{"formula": "(001)-oriented anatase TiO₂ after surface hydroxylation (4.7 × 10¹⁴ terminal OH groups/cm²)", "case": "surface Ti atom (bonded to 6 O; 1.4 Å below the adsorbate-free surface's top heavy atom) beside the adsorbed product of the step O-Ti(OiPr)3* + H2O → O-Ti(OH)(OiPr)2* + iPrOH (earlier: Ti(OiPr)4 binds at O-H and loses OiPr as iPrOH), surface coverage 0.78 nm⁻²", "xc": "r2SCAN+rVV10", "remark": "the real surface's full reconstruction is left out; the product may have lower forms", "distance from Ti to its nearest bonded O neighbour [Å]": 1.79, "length of the longest titanium–oxygen bond [Å]": 2.38}